DFT results

Compound  Symmetry  Functional  Remark  Result
NaAlS$_2$  #122  ensemble Monte Carlo (on r²SCAN's valleys corrected by HSE06)  -  relative decrease in electron velocity between the peak-velocity field and twice that field 23 %; maximum electron drift velocity 1.51 10⁷ cm/s; E-field to attain 90% of max. electron velocity 170 kV/cm; electron mobility parallel to the electric field (Monte Carlo) 120 cm²/Vs; electron peak-velocity field 230 kV/cm; mean electron energy ⟨E⟩ (F = 100 kV/cm) 0.062 eV
KGdS4  P4/nbm  r²SCAN  without scattering by spins  κ$_{lat}$ along the a axis at 300 K from the phonon Boltzmann equation in r2SCAN 4.36 W/mK; lattice contribution to the thermal conductivity along b at 300 K (Boltzmann transport, r2SCAN meta-GGA) 4.36 W/mK; κ$_L$ along c at 300 K (r2SCAN-BTE) 1.61 W/mK; directionally averaged lattice thermal conductivity κ$_l$ at 300 K for a monoisotopic composition (Peierls–Boltzmann equation, r2SCAN) 3.47 W/mK; r2SCAN Boltzmann-transport lattice thermal conductivity κ$_l$ along the best-conducting direction at 300 K 4.36 W/mK